Simulation summary

compound	functional	photon energy hν at the 1 per micron onset of direct absorption [eV]	computed blueshift of the absorption onset from the bandgap [eV]	photon energy hν at the 10 per micron onset of direct absorption [eV]	direct absorption coefficient at 589 nm [per μm]	ideal solar conversion efficiency of a 0.5 micron thick PV cell without phonon-assisted absorption [%]
CrVO4-type InPO4	r2SCAN shifted to the HSE06 gap	6.20	1.74	6.98	0.00	0.0